As measured, Co (phase not stated) has a saturation moment per atom of 1.72 μB (at absolute zero). DFT-LDA predicts that cubic cobalt in P4$_{1}$32 has a net moment of 1.56 μB/atom.

HSE06@PBE predicts that monoclinic IrNa$_{4}$O$_{6}$Ru in C2 (+1% uniaxial strain along [100]) has a net moment of 0.25 μB/atom.

DFT (PBEsol) predicts that orthorhombic FeMnNi$_{2}$ in Imm2 (+1% biaxial strain in the (100) plane) has a net moment of 0.00 μB/atom.

LDA (VWN) predicts that orthorhombic FeNiPdPt in Pmmm (-1.2% biaxial strain in the (001) plane) has a net moment of 1.14 μB/atom.

DFT (r2SCAN) gives tetragonal Ba$_{2}$O$_{8}$Si$_{2}$V in P4bm a net moment of 0.08 μB/atom.

DFT (r2SCAN) predicts that tetragonal Fe$_{3}$MnNiPt in P4mm (-2.25% biaxial strain in the (001) plane, other dimensions held) has a net moment of 2.05 μB/atom.

DFT (r2SCAN) gives triclinic copper(II) hexafluorotitanate in P$\bar{1}$ a net moment of 0.12 μB/atom.

PBEsol+U predicts that a sheet of CdNiCl4 has a net moment of 0.33 μB/atom.